DFT results

PBE0@PBE gives Cs2AgSbBr6 double perovskite (Fm-3m) a computed band-gap energy of 2.29 eV. Measurements on it find a band gap of 1.64 eV (double perovskite, indirect).